First-principles data

| Crystal | Case | Functional | Remark | E_seg^FS, solute from a bulk substitutional site in Cu to the TiN fracture surface (negative = binding) [eV] |
|---|---|---|---|---|
| W at the coincidence interface of Cu(111) with Ti-terminated TiN(111) | one solute atom per 0.66 nm², matched at 4:3 surface cells, rotated by 30°, TiN strained by -2.4% and -2.4% | DFT (r2SCAN) | not checked against measurements; an idealized interface, with no sites tried inside the TiN; the conductor would break within itself first | 0.69 |